formula  space group  theory  bulk elastic modulus [GPa]
W2ReRh3  P21/m, no. 11  r2SCAN  327
CsRbNi9In11  R3m, no. 160  r²SCAN+rVV10  37
BaTi2O5  C2, no. 5  PBEsol  130
antiperovskite La3InN  Pm-3m, no. 221  r2SCAN  69
Th2Te3Se3  Pm  r2SCAN  22
AcPd5Si  P4/mmm, no. 123  r2SCAN  129
Ni8CrGe7Te8O48  C2, no. 5  r²SCAN+U  159
PdAg15  P-6m2, no. 187  r²SCAN+rVV10  117